{"formula": "ordered ScGa0.5Al0.5O3", "sg": "R3", "case": "neutral aluminum vacancy, 40 atoms per supercell, pure elements as reference", "xc": "r2SCAN meta-GGA", "formation energy [eV]": 12.72}
{"formula": "ordered Si2.5Ge0.5C2", "sg": "Cm", "case": "neutral germanium antisite on the silicon site (next to 3 C), 30 atoms per supercell, pure elements as reference", "xc": "r2SCAN meta-GGA", "formation energy [eV]": 1.09}
{"formula": "TiNbC (titanium niobium carbide)", "sg": "P3m1", "case": "neutral nitrogen at an interstitial site, 27 atoms per supercell, pure elements as reference", "xc": "DFT (PBEsol)", "formation energy [eV]": -3.93}
{"formula": "Al2NP", "sg": "P3m1", "case": "neutral phosphorus antisite on the aluminum site (3-fold site), 36 atoms per supercell, pure elements as reference", "xc": "MACE-MPA-0 (machine-learned potential)", "formation energy [eV]": 3.16}
{"formula": "TiVGe4 (titanium vanadium germanide)", "sg": "F222", "case": "neutral titanium antisite on the vanadium site, 36 atoms per supercell, pure elements as reference", "xc": "AM05", "remark": "doubtful: it includes the strain energy of another functional's geometry", "formation energy [eV]": -0.95}
{"formula": "ordered ZnGa1.5Al0.5O4", "sg": "R-3m", "case": "neutral zinc vacancy, 28 atoms per supercell, pure elements as reference", "xc": "DFT (PBEsol)", "formation energy [eV]": 6.48}
{"formula": "ordered Mg0.5Cd0.5SnO3", "sg": "R3", "case": "neutral cadmium antisite on the magnesium site, 40 atoms per supercell, pure elements as reference", "xc": "DFT (PBE)", "formation energy [eV]": 3.48}
{"formula": "CuAu-I-type GaSb0.5As0.5", "case": "neutral gallium antisite on the antimony site, 32 atoms per supercell, pure elements as reference", "xc": "r2SCAN meta-GGA", "formation energy [eV]": 1.44}
{"formula": "Mg3SbBi", "sg": "P3m1", "case": "neutral oxygen at an interstitial site, biaxially strained by -0.8% in the (0001) plane, supercell of 45 atoms, pure-element chemical potentials", "xc": "r2SCAN meta-GGA", "remark": "doubtful: it includes the strain energy of another functional's geometry", "formation energy [eV]": -3.19}
{"formula": "GeSi2N4", "sg": "Pm", "case": "neutral germanium vacancy (site 1 of 2), 28 atoms per supercell, pure elements as reference", "xc": "DFT (PBE)", "formation energy [eV]": 8.45}
{"formula": "ordered Ge0.5Si2Sn0.5C2", "sg": "P3m1", "case": "neutral silicon vacancy (site 3 of 4), 30 atoms per supercell, pure elements as reference", "xc": "DFT-LDA", "remark": "doubtful: it includes the strain energy of another functional's geometry", "formation energy [eV]": 4.23}
{"formula": "calcite-type FeBO3", "sg": "R-3c", "case": "neutral H interstitial, 40-atom cell, from the pure elements", "xc": "revPBE", "remark": "doubtful: it includes the strain energy of another functional's geometry", "formation energy [eV]": 0.34}
{"formula": "TiTaAl6", "sg": "P4/mmm", "case": "neutral Ti vacancy, 32-atom cell, from the pure elements", "xc": "DFT (PBE)", "formation energy [eV]": 2.59}
{"formula": "SnGe15", "sg": "P3m1", "case": "neutral Ge vacancy (site 6 of 15), 48-atom cell, Sn-rich", "xc": "r2SCAN meta-GGA", "formation energy [eV]": 2.84}
{"formula": "wurtzite magnesium oxide", "case": "neutral magnesium vacancy, supercell of 36 atoms, under magnesium-rich conditions", "xc": "MACE-MPA-0 (machine-learned potential)", "formation energy [eV]": 7.12}
{"formula": "body-centered cubic gold", "case": "neutral vacancy, 32 atoms per supercell, pure elements as reference", "expt.": "Au (Fm-3m): vacancy formation energy = 0.97 eV", "xc": "DFT (PBE)", "formation energy [eV]": 0.46}
{"formula": "Ti-Ga compound Ti5Ga4", "sg": "P63/mcm", "case": "neutral titanium vacancy (14-fold site), supercell of 36 atoms, under gallium-rich conditions", "xc": "PET-MAD-S 1.6 (machine-learned potential)", "formation energy [eV]": 1.96}
{"formula": "ordered Sn0.25Ge0.375Si0.375", "sg": "P3m1", "case": "neutral silicon antisite on the germanium site (next to 4 Sn), 32 atoms per supercell, pure elements as reference", "xc": "MACE-MPA-0 (machine-learned potential)", "formation energy [eV]": 0.20}
{"formula": "ordered Hf1.5Ti1.5N2O3", "sg": "Amm2", "case": "neutral hafnium antisite on the titanium site (next to 3 N and 3 O), 48 atoms per supercell, pure elements as reference", "xc": "DFT-LDA", "formation energy [eV]": -0.97}
{"formula": "Sc4Ir7Si6 (scandium iridium silicide)", "sg": "Im-3m", "case": "neutral scandium antisite on the silicon site, 34 atoms per supercell, pure elements as reference", "xc": "DFT (PBE)", "formation energy [eV]": 1.23}
{"formula": "Si5C3", "sg": "Pm", "case": "neutral carbon vacancy (site 2 of 3), supercell of 32 atoms, under silicon-rich conditions", "xc": "PET-OMAD-S (machine-learned potential)", "formation energy [eV]": 0.07}
{"formula": "Eu-Co-Al compound EuCo2Al9", "sg": "P6/mmm", "case": "neutral cobalt vacancy, 24 atoms per supercell, pure elements as reference", "xc": "DFT (PBE)", "formation energy [eV]": 2.26}
{"formula": "ordered Hg0.25Zn0.75S", "sg": "Pm", "case": "neutral zinc vacancy (site 3 of 3), +2% biaxial strain in the (010) plane ({11-20} of the parent hexagonal lattice), 32-atom supercell, relative to the pure elements", "xc": "optB88-vdW", "formation energy [eV]": 3.74}
{"formula": "GaAl5P6", "sg": "Cm", "case": "neutral Al vacancy (site 2 of 5), 36-atom cell, from the pure elements", "xc": "SevenNet-0 (machine-learned potential)", "formation energy [eV]": 3.26}
{"formula": "Cd3SeTe2", "sg": "Pm", "case": "neutral tellurium antisite on the selenium site (site 2 of 2), 24 atoms per supercell, pure elements as reference", "xc": "DFT (PBEsol)", "formation energy [eV]": 0.37}
{"formula": "Ga4AlP4As", "sg": "Cm", "case": "neutral Ga vacancy (site 3 of 4), 30-atom cell, from the pure elements", "xc": "DFT-LDA", "remark": "doubtful: it includes the strain energy of another functional's geometry", "formation energy [eV]": 4.58}
{"formula": "ordered W0.5Mo0.5N", "sg": "P3m1", "case": "neutral tungsten vacancy (site 1 of 2), 32 atoms per supercell, pure elements as reference", "xc": "PET-MAD-S 1.6 (machine-learned potential)", "formation energy [eV]": -0.47}
{"formula": "Ga3AsSb2", "sg": "P3m1", "case": "neutral copper at an interstitial site, 24 atoms per supercell, pure elements as reference", "xc": "rVV10", "remark": "doubtful: it includes the strain energy of another functional's geometry", "formation energy [eV]": 1.55}
{"formula": "Ti-Ta-Al compound TiTaAl4", "sg": "Amm2", "case": "neutral tantalum vacancy, 36 atoms per supercell, pure elements as reference", "xc": "MACE-MPA-0 (machine-learned potential)", "formation energy [eV]": 1.31}
{"formula": "Li4Cl3Br", "sg": "Cmmm", "case": "neutral Cl-on-Li antisite (next to 1 Br and 5 Cl), 32-atom cell, from the pure elements", "xc": "PET-OMat-S (machine-learned potential)", "formation energy [eV]": 4.21}
{"formula": "ordered Zn2Sn0.5Si0.5O4", "sg": "I-4", "case": "neutral zinc vacancy, 28 atoms per supercell, pure elements as reference", "xc": "MACE-MPA-0 (machine-learned potential)", "formation energy [eV]": 5.39}
{"formula": "Ca2NBr", "sg": "R-3m", "case": "neutral Br interstitial, under +2.25% of biaxial strain in the (0001) plane (on the ordered crystal's own axes), 28-atom cell, from the pure elements", "xc": "PBE+D4", "remark": "doubtful: it includes the strain energy of another functional's geometry", "formation energy [eV]": 2.43}